crystal, space group, case, method, computed max. energy gap near EF [eV], computed energy gap between occupied and unoccupied states [eV]
Al7P4As3, P1, "neutral P vacancy (site 2 of 2), 28-atom cell", evGW@r²SCAN, 0.658, 0.594
tetragonal S2SeZn3, #119, -, GAM, 1.863, 1.863